DFT results

With r²SCAN+rVV10, we obtain for (diisopropylamino)silane adsorbed on a full inhibitor layer of (dimethylamino)trimethylsilane (bound by SiMe3(NMe2) → SiC5H14N* + ½ H2; 2.0 per nm²) on bare W(110) surface (1.48 nm² cell) (remark: the inhibitors move aside, over an unknown barrier) a shortest distance from the molecule's H to the surface's W of 1.82 Å, a shortest distance from the molecule's Si to the surface's W of 2.59 Å, a height of the precursor's Si above the undisturbed layer's top heavy atom of -2.7 Å and a net Bader charge of the adsorbed molecule of -0.75 e.